Relaxed structures from a DFT study of the ligand transfer F* + NbCl5 → Cl* + NbFCl4, which hands Cl to a top Al atom (originally bonded to 4 F and 2 O) on amorphous AlOF

They can include metastable forms and reference structures, such as a clean host or a free molecule. Learned potentials proposed many of the starting structures, and made any amorphous part.

A slab (Al36Cl5F36NbO36), relaxed in r2SCAN+rVV10 with the first 50 atoms held:
114
Lattice="11.8 0 0 0 11.8 0 0 0 27.5" pbc="T T F"
F 10.697 7.894 6
F 9.956 0.698 6.312
F 0.081 10.541 6.388
F 7.578 2.884 6.626
F 10.168 3.12 6.922
Al 11.182 9.065 7.038
F 0.736 4.896 7.112
F 4.406 11.67 7.09
F 0.494 1.266 7.216
F 5.581 4.692 7.21
Al 8.903 1.732 7.39
Al 10.992 11.716 7.613
F 3.149 5.864 7.743
O 7.801 0.434 7.751
O 10.007 10.14 7.834
Al 11.315 3.894 7.93
F 7.989 8.231 7.868
F 2.638 10.022 7.952
Al 6.657 3.512 8.078
O 0.449 8.503 8.326
O 5.63 2.116 8.474
Al 1.987 4.706 8.517
Al 3.735 11.307 8.586
O 10.121 1.186 8.706
Al 4.669 5.369 8.722
Al 6.506 0.613 8.793
F 8.25 3.054 8.789
O 0.904 3.211 8.783
F 10.396 4.955 8.819
Al 1.187 1.349 8.881
O 0.516 11.398 8.9
O 2.969 1.115 9.017
O 3.532 3.892 8.958
O 5.281 7.063 9.12
Al 8.951 9.459 9.069
Al 6.886 7.761 9.151
Al 1.305 9.852 9.228
F 1.041 6.029 9.378
O 5.343 11.234 9.398
Al 4.187 2.355 9.492
O 6.14 4.533 9.494
Al 11.675 7.544 9.806
O 9.956 8.141 9.762
O 7.263 9.385 9.835
O 7.86 6.577 10.014
F 2.766 10.49 10.148
Al 9.255 0.782 10.188
F 3.42 5.972 10.242
F 9.342 10.8 10.253
O 7.462 0.971 10.381
F 0.768 1.438 10.604
O 0.733 8.886 10.721
Al 6.999 5.254 10.906
Al 4.473 7.241 10.882
Al 6.011 10.328 10.852
O 4.946 2.047 11.085
Al 9.249 7.071 11.062
O 4.999 8.91 11.088
O 10.978 6.404 11.174
Al 6.713 2.127 11.53
F 2.343 3.423 11.502
O 10.018 1.216 11.636
F 11.716 3.503 11.74
O 7.487 3.69 11.728
O 5.571 6.053 11.692
O 4.73 11.165 12.008
F 2.603 1.092 12.204
Al 1.044 2.141 12.159
Al 11.569 5.179 12.25
O 3.198 7.821 12.153
F 7.327 10.317 12.181
O 8.209 5.945 12.304
Al 3.765 9.63 12.269
O 9.055 8.226 12.398
Al 0.558 9.417 12.386
Al 4.537 1.051 12.617
O 10.828 10.237 12.806
O 2.078 10.265 12.821
Al 10.523 0.236 12.934
O 1.363 5.442 12.93
O 6.339 1.312 13.078
Al 2.771 4.139 13.078
Al 8.937 9.849 13.148
O 0.395 0.829 13.21
Al 8.291 4.431 13.299
F 10.251 4.749 13.27
F 0.798 7.947 13.347
F 4.036 2.915 13.352
Al 5.409 5.939 13.436
Al 2.369 6.868 13.354
O 3.701 5.548 13.578
Al 8.071 7.303 13.634
F 1.558 3.008 13.729
O 8.949 11.6 13.741
Al 1.908 11.757 13.794
F 6.491 4.666 13.929
F 4.603 9.339 13.876
O 6.259 7.376 13.95
F 3.614 0.461 14.147
F 8.587 2.966 14.075
Al 7.412 0.561 14.283
O 8.034 8.964 14.459
Al 6.239 9.09 14.612
F 6.397 10.897 14.635
F 8.567 5.972 14.678
F 2.74 7.466 14.997
F 1.411 11.351 15.323
F 7.442 1.194 15.801
Cl 4.782 5.676 16.406
Cl 5.454 8.835 16.698
Nb 3.278 7.316 17.083
Cl 1.457 5.974 17.207
Cl 2.279 9.339 17.207
Cl 3.848 7.188 19.257
